Computed values

Q: What does PBEsol give for RbKZnO2 (I4mm)?
A: The B_0 is 31 GPa.

Task: estimate the PBEsol result for Ba2SrSc (Pmmm).
Answer: B_0 15 GPa

Q: What does PBEsol give for NbNi2 (Cmcm)?
A: The B_0 is 216 GPa.

Task: estimate the HSE06 result for tetragonal SnLaN (P4/nmm).
Answer: B_0 32 GPa

Task: estimate the HSE06 result for W4AlGe (I422).
Answer: B_0 272 GPa

Task: estimate the SevenNet-l3i5 (machine-learned potential) result for Ba2AlNbO6 (Fm-3m).
Answer: B_0 160 GPa

Q: What does PET-OMAD-S (machine-learned potential) give for orthorhombic In₅P₄Sb (Imm2)?
A: The B_0 is 59 GPa.

Task: estimate the MACE-MPA-0 (machine-learned potential) result for Mg4Zn3HgAs4 (P1) (remark: doubtful: it relaxed to a cell whose proportions differ from the given one's by over 8%).
Answer: B_0 46 GPa

Task: estimate the PBEsol result for orthorhombic RhB₂ (Pmmn).
Answer: B_0 273 GPa

Task: estimate the PBEsol result for tetragonal GaScCu₂Se₄ (I-42m).
Answer: B_0 69 GPa

Q: What does PET-OMat-S (machine-learned potential) give for rhombohedral Al₂CuRu (R3m)?
A: The B_0 is 132 GPa.

Task: estimate the PBEsol result for tetragonal SrLiSb (P4/nmm).
Answer: B_0 36 GPa

Task: estimate the MACE-MPA-0 (machine-learned potential) result for tetragonal Ni₂PtTa (I4/mmm).
Answer: B_0 238 GPa

Q: What does PET-OMat-S (machine-learned potential) give for tetragonal Cu₂CaSiAs (I4mm)?
A: The B_0 is 84 GPa.

Task: estimate the PET-OMAD-S (machine-learned potential) result for monoclinic SnBaS₂ (Pm).
Answer: B_0 39 GPa

Q: What does HSE06 give for tetragonal PtRhSc₂ (P4/mmm)?
A: The B_0 is 150 GPa.

Task: estimate the PBEsol result for SrAg2GeS4 (I222).
Answer: B_0 51 GPa

Task: estimate the PET-OMat-S (machine-learned potential) result for Sc2InYN4 (Cmmm).
Answer: B_0 168 GPa

Q: What does vdW-DF-C09 give for K2NaLiSSe (Pmm2)?
A: The B_0 is 27 GPa.

Q: What does PBEsol give for Rb2Mg3SiAs4 (C222)?
A: The B_0 is 25 GPa.

Q: What does Stillinger-Weber (force field) give for rhombohedral Hg₅S₂SeTe₂ (R3m)?
A: The B_0 is 51 GPa.

Task: estimate the PET-OMat-S (machine-learned potential) result for rhombohedral In₂BiCsBr₆ (R3).
Answer: B_0 11 GPa

Q: What does SevenNet-l3i5 (machine-learned potential) give for rhombohedral InLaF₆ (R-3)?
A: The B_0 is 34 GPa.

Task: estimate the N12 result for Be2Hg2Se3Te (R3m).
Answer: B_0 51 GPa